Calculated properties

Within MACE-MPA-0 (machine-learned potential), a neutral oxygen vacancy defect ($\mathrm{v_{O}}$) (4-fold site) in BaTa$_{2}$O$_{6}$ (P4/mmm) (vs. pure elements, 36 atoms/cell) is found to have a defect formation energy of 5.40 eV.